DFT results

L12 Rh$_{3}$Ti, Zn$_\text{Rh}$ defect, substitution level 1/24
functional: r2SCAN+SOC
remark: doubtful: it includes the strain energy of another functional's geometry
substitutional energy: -0.07 eV

rhombohedral intermetallic Ba$_{3}$Ag$_{2}$ [R$\bar{3}$], Li$_\text{Ag}$ defect, substitution level 1/12
functional: GGA-PBEsol
substitutional energy: 0.62 eV

orthorhombic rubidium platinum sulfide (Rb$_{2}$Pt$_{3}$S$_{4}$) [Fmmm], O$_\text{S}$ defect, substitution level 1/16
functional: vdW-DF2
remark: doubtful: it includes the strain energy of another functional's geometry
substitutional energy: 0.00 eV

tetragonal ordered Mg$_{0.5}$Cd$_{0.25}$Hg$_{0.25}$Se [I$\bar{4}$2m], Bi$_\text{Hg}$ defect, substitution level 1/4
functional: SG4
substitutional energy: 1.29 eV

trigonal intermetallic In$_{7}$Sn$_{2}$ [P$\bar{3}$1m], Sb$_\text{Sn}$ defect, substitution level 1/6
functional: HSE06
remark: doubtful: it includes the strain energy of another functional's geometry
substitutional energy: 0.12 eV

monoclinic scandium indium telluride (Sc$_{3}$In$_{2}$Te$_{6}$) [C2/m], Cd$_\text{In}$ defect, substitution level 1/6
functional: r²SCAN
substitutional energy: 0.08 eV

La4Ni3Sb8 [Fmm2], Pb substituting for Sb (site 3 of 3), 1 in 16
functional: HSE06
substitutional energy: 1.13 eV

cubic FrAt [Pm$\bar{3}$m], Br$_\text{At}$ defect, substitution level 1/16
functional: HSE06
substitutional energy: -0.14 eV

tetragonal intermetallic Mg$_{2}$YAu$_{2}$ [I4/mmm], Ag$_\text{Au}$ defect, substitution level 1/10
functional: GGA-PBEsol
substitutional energy: 1.00 eV

trigonal intermetallic Rh$_{7}$Ni$_{2}$ [P$\bar{3}$1m], Co$_\text{Ni}$ defect, substitution level 1/6
functional: GGA-PBEsol
substitutional energy: -0.01 eV

Y8CGe3Te4 [R-3m], As substituting for Ge, 1 in 6
functional: HSE06
remark: doubtful: it includes the strain energy of another functional's geometry
substitutional energy: -1.93 eV

haradaite (VSrSi$_{2}$O$_{7}$), S$_\text{O}$ defect (site 4 of 4), substitution level 1/28
functional: WC
remark: doubtful: it includes the strain energy of another functional's geometry
substitutional energy: 3.95 eV

V2GaC [P63/mmc], Co substituting for Ga, 1 in 8
functional: GGA-PBEsol
substitutional energy: 1.28 eV

NiAs-type NbS [P6$_{3}$/mmc], Te$_\text{S}$ defect, substitution level 1/18
functional: HSE06
substitutional energy: 2.41 eV

GeSi3 [Pm], Bi substituting for Ge (next to 3 Ge and 1 Si), 1 in 8
functional: r²SCAN
substitutional energy: 1.65 eV

Nb4W2C5 [C2], Se substituting for C (site 4 of 5), 1 in 15
functional: r2SCAN+rVV10+SOC
remark: doubtful: it includes the strain energy of another functional's geometry
substitutional energy: 2.93 eV

cubic intermetallic TiCu$_{2}$Al [Fm$\bar{3}$m], Re$_\text{Cu}$ defect, substitution level 1/16
functional: vdW-DF3-opt1
remark: doubtful: it includes the strain energy of another functional's geometry
substitutional energy: 0.21 eV

rhombohedral intermetallic Sc$_{2}$Cu$_{3}$Ga [R$\bar{3}$m], Li$_\text{Ga}$ defect, substitution level 1/4
functional: MACE-MPA-0 (machine-learned potential)
substitutional energy: 1.23 eV

tetragonal silver indium telluride (AgIn$_{5}$Te$_{8}$) [P$\bar{4}$2m], Sb$_\text{Te}$ defect (next to 1 Ag and 2 In), substitution level 1/16
functional: PET-MAD-S 1.6+D3(BJ) (machine-learned potential)
substitutional energy: 1.20 eV

C11b AlCr$_{2}$, Ga$_\text{Al}$ defect, substitution level 1/9
functional: OFR2
remark: doubtful: it includes the strain energy of another functional's geometry
substitutional energy: 0.24 eV

monoclinic ordered Ga$_{0.25}$Al$_{0.75}$Sb [Cc], Zn$_\text{Al}$ defect (site 1 of 3), substitution level 1/12
functional: HSE06
remark: doubtful: the cell isn't fully relaxed
substitutional energy: 0.90 eV

tetragonal IrLaSiN [P4/nmm], Sb$_\text{Ir}$ defect, substitution level 1/8
functional: r²SCAN
substitutional energy: 4.01 eV

laitakarite (Bi$_{4}$Se$_{3}$), P$_\text{Bi}$ defect (3-fold site), substitution level 1/16
functional: SevenNet-0 (machine-learned potential)
remark: doubtful: it includes the strain energy of another functional's geometry
substitutional energy: 0.78 eV

Ti4Al3 [Cmmm], Zn substituting for Al, 1 in 12
functional: HSE06
substitutional energy: 0.45 eV